Computed values

- rutile SnO₂ (P4₂/mnm), Ga–Ga defect pair (Ga(Sn)–Ga(Sn)), charge -1, spin 1/2, about Cs symmetry, nucleus: Sn with 6 O at 2.04 to 2.18 Å, 2.18 Å from the atom with the most spin: r2SCAN on HSE06 geometries (remark: the isotropic part lacks core polarization) isotropic ¹¹⁹Sn hyperfine coupling a 157 MHz, axial ¹¹⁹Sn hyperfine coupling b (A∥ = a + 2b) 7.39 MHz